Simulation summary

At the DFT (LDA) level, the (0 1 0) surface of monoclinic barium strontium indium arsenide (Ba2SrIn2As4) in C2/m, #12 (8.7-Å-thick slab) shows a work function of 2.94 eV.
According to TM, the (1 0 0) surface of tetragonal BaAg2Zn2 intermetallic in I4/mmm, #139 (4.7-Å-thick slab) has a work function of 3.21 eV.
According to HISS, the (10-10) surface of hexagonal cobalt aluminum germanide (CoAl6Ge2) in P-62m, #189 (23.0-Å-thick slab) has a work function of 3.94 eV.
According to DFT (PBEsol), the (1 1 0) surface of tetragonal Sc5Ru4In intermetallic in P4/mmm, #123 (9.1-Å-thick slab) has a work function of 4.07 eV.